Simulation summary

an O vacancy near the interface of HfO2/SiO2 on Si(110), 1.5 Å into the amorphous HfO2 from interface 2, the first interface of SiO2 with HfO2, at a site bonded to 3 Hf
functional: HSE06
remark: one site in one model; a lower structure may be missing; this method missed its lab check
thermodynamic transition level ε(+2/+1) relative to the Si valence band maximum: 0.22 eV
E_CBM(Si) − ε(+2/+1): 0.90 eV
trap energy ET − EV for the +2/+1 transition, with respect to the a-SiO2 valence band: 3.94 eV
energy from the +2/+1 transition level up to the amorphous SiO2 CBM: 3.54 eV
trap energy ET − EV for the +2/+1 transition, with respect to the a-HfO2 valence band: 3.03 eV
energy from the +2/+1 transition level up to the amorphous HfO2 CBM: 2.52 eV

SiO2 on Si(111) (model 2), Si dangling bond (backed by three Si, a centre of the Pb family) near the interface, 1.1 Å into the Si from interface 2
functional: HSE06
remark: one site in one model; this method failed its lab check
thermodynamic transition level ε(+1/0) relative to the Si valence band maximum: 0.14 eV
E_CBM(Si) − ε(+1/0): 0.99 eV
trap energy ET − EV for the +1/0 transition, with respect to the a-SiO2 valence band: 3.73 eV
energy from the +1/0 transition level up to the amorphous SiO2 CBM: 3.74 eV
thermodynamic transition level ε(0/-1) relative to the Si valence band maximum: 0.99 eV
E_CBM(Si) − ε(0/-1): 0.13 eV

interstitial hydrogen near the interface between Si4O5N2 and Si(001), interface 1, 2.4 Å deep in Si, 2 bonded Si neighbours when charged +1, 1 when charged -1
functional: HISS
remark: one site in one model; a metastable level in HSE06; its depth differs with its charge; the same calculation in HSE06 missed its lab check
thermodynamic transition level ε(+1/0) relative to the Si valence band maximum: 1.25 eV
thermodynamic transition level ε(0/-1) relative to the Si valence band maximum: 0.98 eV